Simulation summary

r2SCAN meta-GGA run on KLaAg6Sc3SbO12(11-20) surface [P312, #149] finished: E_vac − E_VBM = 5.20 eV